CuIr (space group C2/m, No. 12), (1 0 0) slab, 10.7 Å slab by HSE → electron work function 5.0 eV
MnPRh (space group Pnma, No. 62), (0 1 0) slab, 3.6 Å slab by GGA-PBEsol → electron work function 4.6 eV
CoPt2Zr (space group I4/mmm, No. 139), (1 0 0) slab, 3.9 Å slab by HSE → electron work function 4.5 eV
Ag4Au4Pt (space group I4/mmm, No. 139), (0 0 1) slab, 4.1 Å slab by HSE (remark: doubtful) → electron work function 4.8 eV
ZrTiPd2 (space group P4/mmm), (110) surface, 6.5 Å film by GGA-PBEsol → electron work function 3.9 eV
In5ScTi4 (space group P4/mmm, No. 123), (1 0 1) slab, 11.9 Å slab by GGA-PBEsol → electron work function 3.8 eV
BiC2InNb4 (space group P-6m2, No. 187), (11-20) slab, 8.1 Å slab by DFT-LDA → electron work function 3.9 eV
VW2GeSi5 (space group Fmm2), (010) surface, 20.4 Å film by SG4 → electron work function 4.3 eV
Ag2Cu (space group P4/nmm, No. 129), (1 0 1) slab, 8.2 Å slab by GGA-PBEsol → electron work function 4.5 eV
C2TaZr (space group C2/m, No. 12), (0 1 0) slab, 6.4 Å slab by r²SCAN → electron work function 3.6 eV
In2Mg3Ni2 (space group R-3m, No. 166), (11-20) slab, 11.2 Å slab by BEEF-vdW → electron work function 4.3 eV
Te4V (space group P4/mcc, No. 124), (1 0 0) slab, 6.4 Å slab by GGA-PBEsol → electron work function 4.6 eV
Co3IrNb2 (space group P63/mmc, No. 194), (10-10) slab, 8.2 Å slab by DFT-LDA → electron work function 4.2 eV
InTa3 (space group P4/mmm, No. 123), (1 1 0) slab, 7.2 Å slab by SG4 → electron work function 4.7 eV
NbNi3, thin (001)-oriented layer, thickness ~14 Å, Ta replacing the outermost Nb atoms by r²SCAN → electron work function 4.4 eV
Ba3Ge4In2 (space group C2/m, No. 12), (0 0 1) slab, 17.4 Å slab by r²SCAN → electron work function 3.5 eV
CaCo2B2N (space group I4/mmm), (100) surface, 6.9 Å film by r2SCAN+rVV10 → electron work function 3.9 eV
Al4Cu5 (space group I4/mmm, No. 139), (1 1 0) slab, 16.7 Å slab by HSE → electron work function 4.5 eV
Ti4CrPd3 (space group P4/mmm), (110) surface, 8.3 Å film by GGA-PBEsol → electron work function 4.3 eV
NiRh (space group I41/amd, No. 141), (1 0 0) slab, 5.4 Å slab by r²SCAN (remark: doubtful) → electron work function 4.9 eV
Ag3MgZn3 (space group P63/m, No. 176), (0001) slab, 9.0 Å slab by DFT-LDA → electron work function 4.3 eV
TiIrZn2 (space group P21/m), (100) surface, 9.9 Å film by SCAN+rVV10 → electron work function 4.7 eV
Mo8V (space group I4/mmm, No. 139), (1 1 0) slab, 13.2 Å slab by HSE → electron work function 4.6 eV
As2Pd7Zr (space group I4/mmm, No. 139), (1 0 0) slab, 6.1 Å slab by r2SCAN+D3(BJ)-ATM → electron work function 4.5 eV
MoNb2W (space group Fm-3m, No. 225), (1 1 0) slab, 6.8 Å slab by GGA-PBEsol → electron work function 4.7 eV
Cu7Ni3 (space group C2/m, No. 12), (0 1 0) slab, 7.1 Å slab by GGA-PBEsol → electron work function 4.9 eV
Co5Ta4 (space group I4/mmm, No. 139), (1 0 0) slab, 12.0 Å slab by r²SCAN → electron work function 4.0 eV
Mg2YAg, (110) film, about 7 Å thick, with Cd for the outermost Mg by r²SCAN → electron work function 3.7 eV
Fe4Ni, thin (10-11)-oriented layer, approximately 8 Å thick, {733} in cubic notation by GGA-PBEsol → electron work function 4.5 eV
GeNi3 (space group I4/mmm, No. 139), (1 0 0) slab, 3.6 Å slab by HSE → electron work function 4.7 eV
CaCoPdGe2 (space group I-4m2), (100) surface, 4.1 Å film by GGA-PBEsol → electron work function 4.1 eV
Au3Cu, thin (0001)-oriented layer, t_film ≈ 12 Å, surface ∥ parent {0001}_hex by r²SCAN → electron work function 5.2 eV